Computed values

CePH (P63/mmc, no. 194) by r2SCAN -> V_zz at the P nucleus 0.80 ×10²¹ V/m², P-site field-gradient asymmetry parameter 0.00, V_zz at the H nucleus -0.48 ×10²¹ V/m², H-site field-gradient asymmetry parameter 0.00, size of the H NMR quadrupolar coupling C_Q 0.033 MHz, highest NQR transition frequency for H 0.025 MHz
intermetallic CaPd2Zn (R-3m, no. 166) by r2SCAN -> V_zz at the Ca nucleus -3.65 ×10²¹ V/m², Ca-site field-gradient asymmetry parameter 0.00, size of the Ca NMR quadrupolar coupling C_Q 3.60 MHz, highest NQR transition frequency for Ca 0.772 MHz, V_zz at the Pd nucleus 8.29 ×10²¹ V/m², Pd-site field-gradient asymmetry parameter 0.00